Within HSEsol, a sheet of YFBr2 (space group Immm) (4 layers) is found to have a conduction band minimum below the vacuum level of 3.47 eV. Within rVV10, a sheet of AlPS4 (space group C2/m) (2 layers) is found to have a conduction band minimum below the vacuum level of 4.43 eV. The (110) face of ferroelectric orthorhombic O2Zr (film 7.3 angstroms in thickness) was studied in DFT (PBEsol), where its conduction band minimum below the vacuum level equals 2.24 eV. In the lab, O2Zr (phase not stated) shows an electron affinity of 2.07 eV. Within PBEsol+D3(BJ), the (010) surface of lithium azide (LiN3) (space group C2/m) (6.6 Å film) is found to have a conduction band minimum below the vacuum level of 1.61 eV. The (11-20) face of Be2MgP2 (space group P-3m1) (film 10.9 angstroms in thickness) was studied in DFT (PBEsol), where its conduction band minimum below the vacuum level equals 3.80 eV. The (100) face of CoNa2O4Sr (space group I-4) (film 5.7 angstroms in thickness) was studied in DFT (r2SCAN), where its conduction band minimum below the vacuum level equals 3.76 eV. Within DFT (PBEsol), the (100) face of AsCsK2O4 (space group I-42m) (film 15.9 angstroms in thickness) is found to have a conduction band minimum below the vacuum level of 2.11 eV. The (010) face of Br2Yb (space group Pnnm) (film 10.1 angstroms in thickness) was studied in hybrid DFT (HSE06) (remark: 4f levels left out), where its conduction band minimum below the vacuum level equals 2.62 eV. The (110) surface of MgCu2SnSe4 (space group Pmn21) (10.6 Å film) was studied in optB88-vdW, where its conduction band minimum below the vacuum level equals 4.21 eV. A 2D slab of ISi2Te2 (space group P-1) (layer count 1) was studied in HSE12, where its conduction band minimum below the vacuum level equals 3.13 eV. The (100) surface of VNbO4 (space group Cmm2) (6.6 Å film) was studied in GAM, where its conduction band minimum below the vacuum level equals 4.84 eV. Within r²SCAN+D3(BJ), a sheet of ZrTeSe4 (space group C2/m) (1 layer) is found to have a conduction band minimum below the vacuum level of 4.69 eV. Within hybrid DFT (HSE06), P(S) (next to 1 Hf and 2 Sn) in a sheet of HfS4Sn (x_P = 6.25%) (remark: doubtful) is found to have a conduction band minimum below the vacuum level of 5.62 eV. Within DFT (LDA), a 2D slab of Se2Te is found to have a conduction band minimum below the vacuum level of 5.45 eV. A thin film exposing the (010) face of LaPTe (~8 Å thick, indexed on the ordered crystal's axes, outermost Te replaced by S) was studied in optB88-vdW, where its conduction band minimum below the vacuum level equals 3.93 eV. Within DFT (LDA), the (010) face of Al2As3B (space group Imm2) (film 11.4 angstroms in thickness) is found to have a conduction band minimum below the vacuum level of 4.11 eV.